Simulation summary

Crystal  Space group  Case  Theory  Result
Nb<sub>5</sub>Ge<sub>2</sub>Sb  No. 140  -  r2SCAN  net moment 0.00 μB per atom
LiAl2O2N  Pnnm  -  r2SCAN+rVV10  energy of formation -2.54 eV per atom
Sc3HfP4  Cmmm  -  r2SCAN  net moment 0.00 μB per atom
RaYPd<sub>4</sub>Ge<sub>2</sub>Si<sub>2</sub>  No. 123  -  r2SCAN  net moment 0.00 μB per atom
CsLa3TeSe2  P4/nmm  -  r2SCAN+rVV10  density 5.15 g/cm³; cohesive energy 4.81 eV/atom; states at Fermi level 0.584 per eV per atom
Li<sub>2</sub>ZnF<sub>4</sub>  No. 227  -  G0W0 with spin-orbit coupling  calculated band gap 10.05 eV
ZrOs<sub>2</sub>Si<sub>2</sub>  No. 61  -  r2SCAN  energy of formation -0.68 eV per atom
Ba<sub>16</sub>Sr<sub>7</sub>U<sub>8</sub>TeO<sub>48</sub>  No. 139  -  HSE06  energy of formation -3.06 eV per atom
Ta<sub>19</sub>Pt<sub>3</sub>Zn<sub>8</sub>  No. 8  (310)-oriented surface  r2SCAN  surface energy 2.40 J/m²
Rh8Cu3  R-3m  -  r2SCAN  net moment 0.00 μB per atom
MgAl4Sb5  I-4  -  r2SCAN  energy of formation -0.22 eV per atom
Ra(NO<sub>3</sub>)<sub>2</sub>  No. 62  (101)-oriented surface  r2SCAN+rVV10  surface energy 0.27 J/m²
Ti4MoC5  R-3m  interstitial H  r2SCAN  binding energy of one added H atom -1.11 eV; volume that one added H atom takes up 2.6 Å³; change of the cell's net moment with one H atom added 0.00 μB
ordered Cd<sub>0.75</sub>Zn<sub>0.25</sub>O  No. 31  -  DD-RSH-CAM with spin-orbit coupling  calculated excess of the least direct gap over the band gap by DD-RSH-CAM 0.00 eV
Rb3Bi7O9Te3  P63  -  r2SCAN  density 5.75 g/cm³; energy above competing phases 25 meV/atom; cohesive energy 3.47 eV/atom
Y<sub>2</sub>Nb<sub>2</sub>O<sub>7</sub>  No. 109  -  HSE06  calculated least direct gap 0.98 eV